Simulation summary

At the PBE level, a (010)-oriented surface of SnGeTe2 in Cm (4.3 Å thick) shows an E_vac − E_CBM of 3.95 eV. According to PBEsol, the magnesium titanium boride MgTiB4 in P6/mmm (remark: doubtful: it includes the strain energy of another functional's geometry) has an E_f of -0.60 eV/atom.